Simulation summary

formula, symmetry, system, functional, remark, result, observed
SOF7B, No. 146, -, HSE06+D3, -, net magnetic moment μ 0.00 μB per atom, -
AlRe3O12, C2/c, (211) surface, r²SCAN, perhaps lowered by a distortion, γ_surf 0.33 J/m2, -
rocksalt PbTe, No. 225, -, r2SCAN+rVV10, -, ρ_calc 8.13 g cm⁻³; formation energy with respect to competing phases -282 meV per atom; energy of cohesion 3.29 eV per atom, "density 8.219 g/cm³ (NaCl-type), cohesive energy 465 kJ/mol (heats of formation)"
NbScO4, No. 18, -, r²SCAN, -, static εr 94.4, -
CdZn2O3, Cc, -, "AMSET without the carriers' screening of phonons (r2SCAN's bands fitted to HSE06's, with spin-orbit coupling)", -, "μp at 600 K from AMSET 3 cm2/V·s; AMSET-calculated p-type power factor maximized over carrier concentration at 600 K 12.4 μW/(cm K²); thermoelectric power from AMSET for 10¹⁹ holes/cm³ at 600 K 541 uV/K; peak p-type ZT at 600 K with an assumed lattice thermal conductivity 0.51; μh (AMSET, 600 K, second-best axis) 3 cm2/V·s; intrinsic hole–polar-phonon scattering rate at 600 K 249.2 per ps", -
ScLuSe2, No. 123, -, PBEsol, -, net magnetic moment μ 0.00 μB per atom, -
Mg2AsI6F, No. 2, -, "r2SCAN with independent particles and HSE06's gap, at 589 nm", -, double refraction at 589 nm (if that is longer than the direct-gap wavelength) 0.205; real part of the refractive index at 589 nm (provided the direct gap exceeds the photon energy) 2.37, -
CrPt2, Immm, -, r²SCAN, -, G-modulus 95 GPa; elastic modulus 249 GPa, -
CsSbCl3(211) surface, No. 221, -, r2SCAN+rVV10, -, γ_surf 0.06 J/m2, -
Li7CN2, No. 123, -, r²SCAN, -, ρ_calc 1.02 g cm⁻³; energy of cohesion 3.13 eV per atom; DOS(EF) 0.194 per eV per atom, -
GaAl3As4, P3m1, -, r2SCAN+rVV10, -, theoretical bandgap 1.56 eV, "Ga0.25Al0.75As (alloy, F-43m): band gap 2.0 eV (300 K, indirect, Schottky barrier photoresponse)"
BiAsO4, I41/a, (114) surface, r²SCAN, -, γ_surf 0.64 J/m2, -
NbTa2MnS6, No. 2, -, r²SCAN, the magnetic order is undecided, "highest magnetic moment on any atom 4.14 μ_B; saturation magnetization 0.00 T; magnitude of the spin polarisation of the Fermi-level density of states 0.00 %; lowest energy among non-FM spin configurations, referenced to FM -4 meV per magnetic atom", -
NiLiAsO4, No. 74, -, r2SCAN+U, -, theoretical direct band gap 3.44 eV, -
Zr6Ba6TlSbO21(40-41) surface, No. 148, -, r²SCAN, -, γ_surf 1.33 J/m2, -
Ga4Rb4Ge19, No. 218, -, r²SCAN, -, bulk modulus 57 GPa, -
Bi3Co2NbO9, Pc, -, r2SCAN+U, -, "highest magnetic moment on any atom 2.60 μ_B; saturation magnetization 0.00 T; lowest energy among non-FM spin configurations, referenced to FM -25.5 meV per magnetic atom", -
Ga2SrSi2As2, No. 166, -, HSE06, -, theoretical bandgap 0.68 eV, -
NaCl-type BiSc, -, -, r²SCAN, -, G-modulus 36 GPa; elastic modulus 92 GPa, -
ZnSiSe3, Cm, -, DD-r2SCANH with spin-orbit coupling, -, "smallest vertical gap relative to the band gap Eg, both from DD-r2SCANH 0.02 eV", -
Sn4Rb2TeBr8, No. 87, -, HSEsol, without LO-TO splitting, top zone-centre optical mode 182 cm-1, -
ZnLi4P2, No. 9, -, r2SCAN+rVV10, -, heat of formation -0.72 eV per atom, -
Sc4C3, No. 220, -, "PBEsol, with HSE06's band energies", -, "acoustic-phonon contribution to the hole resistivity, to the nearest 5% 5 %; hole momentum relaxation time 100 fs; hole mobility μh along the most favorable axis, calculated with full matrix elements 760 cm2/V·s; p-type Seebeck coefficient magnitude predicted by that model for 10¹⁸ carriers/cm³ 350 uV/K; hole DOS effective mass from the HSE06 band structure 0.45 m_0; p-type weighted mobility μp(md*/m0)^(3/2) 230 cm2/V·s", -
Mg4Te3Se, No. 115, -, HSE06, -, theoretical bandgap 3.06 eV, -